| compound | system | functional | remark | result |
|---|---|---|---|---|
| the reaction Si2H6* → 2 SiH3* on Co/Si-terminated CoSi(100) precovered with 3.4 CH2CHCH2 per nm² | 1.17 nm² cell | rev-vdW-DF2 | this method missed its lab check on clean surfaces' barriers; the layer rearranges into a higher form than its reference, and a lower one may exist; only an estimate, as no saddle converged | transition-state energy relative to the separately adsorbed products 1.03 eV; apparent activation barrier, referenced to the gas-phase reactant -0.74 eV; E_TS(covered) − E_TS(clean), both relative to the gas phase 1.00 eV |
| the reaction Si3H8* → SiH3SiH2SiH2* + H* on Si-terminated NbSi2(10-12) precovered with 3.9 N(CH3)2 per nm² | 1.53 nm² cell | RPBE//rev-vdW-DF2 | the layer rearranges into a higher form than its reference, and a lower one may exist; an adsorbate has partly split; an adsorbed state may be short-lived; the surface itself rearranges | transition-state energy relative to the separately adsorbed products 0.48 eV |
| the reaction HI* → H* + I* on Ir(111) precovered with 13.6 F per nm² | 1.03 nm² cell | rev-vdW-DF2 | this method missed its lab check on clean surfaces' barriers | transition-state energy relative to the separately adsorbed products 0.80 eV |
| elementary step SiHCl3(ads) → SiHCl2(ads) + Cl(ads) on CO-precovered (5.7 nm⁻²) δ-Ni2Si(100) with Ni termination, indexed in the b < a < c setting | 1.05 nm² cell | RPBE//rev-vdW-DF2 | the layer rearranges into a higher form than its reference, and a lower one may exist; the saddle has no imaginary mode on a rigid slab; the barrier may be too low, as DFT didn't follow the whole path | transition-state energy relative to the separately adsorbed products 1.25 eV |
| reaction SiH2I2* → SiH2I* + I* on Si-terminated PtSi(011) (axes b < a < c) precovered with 4.4 PF3 per nm² | 1.58 nm² cell | r2SCAN+rVV10//rev-vdW-DF2 | the same calculation in rev-vdW-DF2 missed its lab check on clean surfaces' barriers; the layer rearranges into a lower form than its reference; an adsorbed state may be short-lived; the surface itself rearranges; the layer rearranges into a higher form than its reference, and a lower one may exist; the layer has a lower arrangement that the search missed; the search may have missed a lower arrangement of the layer | transition-state energy relative to the separately adsorbed products 1.36 eV |
| dissociation of adsorbed SiH3SiH2 into adsorbed SiH3 and SiH2 on Si-terminated Mo3Si(110) with 4.4 preadsorbed Cl atoms per nm² | 1.35 nm² cell | optB88-vdW//rev-vdW-DF2 | the same calculation in rev-vdW-DF2 missed its lab check on clean surfaces' barriers | transition-state energy relative to the separately adsorbed products 0.78 eV; E_TS(covered) − E_TS(clean), both relative to the gas phase -0.23 eV |
| AlH(CH3)2* → Al(CH3)2* + H* on Ir-precovered Al/Ir-terminated IrAl(110) (15.6 Ir/nm²) | 1.02 nm² cell | RPBE//rev-vdW-DF2 | an adsorbed state may be short-lived | transition-state energy relative to the separately adsorbed products 0.51 eV |
| Si2H6* → 2 SiH3* on Si-precovered Ru(10-15) (5.9 Si/nm²) | 1.35 nm² cell | rev-vdW-DF2 | this method missed its lab check on clean surfaces' barriers | transition-state energy relative to the separately adsorbed products 1.78 eV; apparent activation barrier, referenced to the gas-phase reactant -3.15 eV |
| reaction Si3H8* → SiH3SiH2* + SiH3* on Si-terminated IrSi(011) (axes b < a < c) precovered with 4.4 PF3 per nm² | 1.57 nm² cell | RPBE//rev-vdW-DF2 | the surface itself rearranges; a bond is so stretched that an adsorbate may be little more than its pieces; an adsorbed state may be short-lived; further bonds break past the saddle | transition-state energy relative to the separately adsorbed products 1.82 eV |
| the reaction Si2H6* → SiH3SiH2* + H* on Ru/Si-terminated CsCl-type RuSi(110) precovered with 14.4 Si per nm² | 0.97 nm² cell | rev-vdW-DF2 | this method missed its lab check on clean surfaces' barriers; the surface itself rearranges | transition-state energy relative to the separately adsorbed products 1.13 eV |